Calculated properties

formula & space group & case & method & remark & result & experiment \\
\hline
In3Ga5O12 & Cm & - & r2SCAN & - & atomic volume 11.9 A^3/atom & - \\
Li3CoMn2O6 & C2 & - & r2SCAN & - & magnetic moment per atom 0.00 μB per atom & - \\
Cu3Au4(1 0 7) & I4/mmm & slab: large & r2SCAN & - & E_ad of H using r²SCAN -0.02 eV; energy of adsorption of OOH (r²SCAN meta-GGA) 3.632 eV; r²SCAN adsorption energy difference ΔE_H − ΔE_OOH -3.66 eV & - \\
Tl2CN2(0 1 -1) & P-1 & - & r²SCAN+rVV10 & - & EA (semi-local DFT) 2.71 eV; IE (semilocal DFT) 4.47 eV & - \\
ZnGa2GeN4 & I-42m & - & r2SCAN & - & atomic volume 11.3 A^3/atom & - \\
YHf3N4 & P6_3/mmc & anion: N & r2SCAN & - & hydrolysis energy (forming NH3) -2.36 eV per H₂O & - \\
Fe3CoB4 & Pm & - & r2SCAN & - & B_0 237 GPa & - \\
PdCd3(1 1 2) & I4/mmm & - & r2SCAN & - & γ_surf 0.74 J m-2 & - \\
Sr2YNiPO3 & P4/nmm & - & r2SCAN & - & atomic volume 17.0 A^3/atom & - \\
Fe5Ni4 & I4/mmm & - & r2SCAN & - & atomic volume 11.3 A^3/atom & - \\
ZnCo7B16O32 & C2 & - & r²SCAN+U & - & B_0 191 GPa & - \\
Ti5Al2C3 & R-3m & (01-12) surface & r2SCAN & - & γ_surf 2.10 J m-2 & - \\
TaNb2O6 & P42/mnm & - & PBEsol & - & atomic volume 11.7 A^3/atom & - \\
BaYCuTe3 & Cmcm & - & HSE06 & - & calculated E_g^dir 1.50 eV; calculated E_g (with SOC) 0.90 eV & - \\
Mn2CoAl2B2 & Cmmm & (150) surface & r2SCAN & - & electron work function 5.09 eV & - \\
Cd3ZnS4 & P-43m & neutral sulfur vacancy (VS) & HSE06 & - & vacancy-induced Δμ_tot 0.00 Bohr magnetons & - \\
FeB-type ZrGe(2 1 0) & - & - & RPBE & - & H adsorption energy (RPBE) 0.001 eV & - \\
Ba16O15S & Im-3m & - & r²SCAN0 & - & atomic volume 21.8 A^3/atom & - \\
Mg18Zn8TiO27 & R-3m & - & r²SCANh & the magnetic order is undecided & magnetic moment per atom 0.04 μB per atom & - \\
ZnAl2Se4 & I-4 & - & HSE06 & - & calculated energy gap 3.31 eV & band gap = 3.5 eV (single crystal, 298 K) \\
SrHfO3 & Pnma & - & DD-RSH-CAM with spin-orbit coupling & - & offset of the lowest direct gap above the band gap calculated with DD-RSH-CAM 0.03 eV & - \\
Ca7AgV8O16 & C2 & - & HSE06 & - & calculated energy gap 1.65 eV & - \\
Fe4Zn5(1 1 0) & I4/mmm & - & RPBE & - & H adsorption energy (RPBE) -0.36 eV; S adsorption energy (RPBE) -1.87 eV; RPBE adsorption energy of H relative to that of S 1.51 eV & - \\
BeZnGe2As4 & I-42m & boron interstitial (B_i) & r²SCAN, against HSE06's band edges & - & donor ionization energy 0.03 eV; depth of the defect's deepest level from the nearer band edge 0.03 eV & - \\
GdFe2SiC & Cmcm & - & r2SCAN & - & calculated energy gap 0.00 eV & - \\
MgZr2In5 & Pbam & - & r2SCAN & - & crystal density 7.42 g/cm³; energy relative to competing phases 10 meV per atom; atomisation energy per atom 3.48 eV per atom; total density of states (TDOS) at E_F 0.34 per eV per atom & - \\
SrAl2O4 & P6_3 & magnesium interstitial (Mg_i) & the study of a defect (r²SCAN, against HSE06's band edges) & - & formation energy of the defect with the Fermi level at mid-gap, under growth conditions that favour it -2.02 eV; interstitial E_f at E_F = E_g/2 (elemental chemical potential) -2.42 eV & - \\
Mg2Sn2As3P & C2 & interstitial Cu & r²SCAN+rVV10 & may include the filling of a band & E_b of one added Cu atom -1.65 eV & - \\
Hg8Zn3MoTe12 & P1 & - & r²SCAN+rVV10 & - & shear modulus of elasticity 13 GPa; Young's modulus (Y) 35 GPa & - \\
FeB-type HfSi & Pnma & dilute-limit Li incorporation & r2SCAN & - & lithium heat of solution 0.45 eV; ΔH_sol(Li) at saturation 0.86 eV; volume change per Li solute atom -0.4 Å3; binding energy of the lithium–vacancy complex 0.14 eV & - \\
brownmillerite Ca2FeAlO5 & - & - & PET-OMat corrected by r²SCAN+U, by classical dynamics & - & E_a for O diffusion (2% O-site vacancies, DFT-corrected MLIP-MD) 0.57 eV; log₁₀ D*(O) (value or upper bound, 1200 K, 2% O vacancies, MD with a DFT-corrected MLIP) -6.99 cm²/s; log σ_ion (or upper bound) for O at T = 1200 K and 2% O-site vacancy concentration -1.25 log₁₀ of S/cm & - \\
Mn4Rh3Ga2 & P-1 & - & r2SCAN & - & ΔE_f -0.49 eV per atom & - \\